With vdW-DF2, we obtain for Fe2CoPt3 (Cmmm) (remark: doubtful: it includes the strain energy of another functional's geometry) a formation energy of -0.08 eV/atom.